Simulation summary

rev-vdW-DF2 predicts that the Al(C₂H₅)(acac) fragment on mixed-terminated (Al/Rh) RhAl(110) (acac: acetylacetonate) has an intra-adsorbate Al–O bond length of 1.88 Å and a longest carbon-oxygen bond length in the adsorbate of 1.45 Å.